ScGa2AlN4 (space group Pm) | r2SCAN+rVV10 | average electron effective mass: 0.28 m_e
C18H12N4 (space group P-1), +3% biaxial strain in the (001) plane, other dimensions held | rVV10 | average electron effective mass: 1.34 m_e
ordered In0.4Al0.6As0.8Sb0.2 (space group Imm2, #44), on the lattice of Ga2Al3As4Sb | LAK | average electron effective mass: 0.28 m_e
C20H8S2 (space group P21/c, #14) | rVV10 (remark: doubtful) | average electron effective mass: 7.76 m_e